DFT results

crystal  space group  functional  E_form [eV atom⁻¹]
rhombohedral CoCr2SnO6  R3  r2SCAN  -2.0
monoclinic TaSi6CGe6  Cm  PET-OMAD-S (machine-learned potential)  0.3
monoclinic TiGeO4  Cm  optPBE-vdW  -2.5
rhombohedral Ga7NP6  R3m  PBEsol  -0.3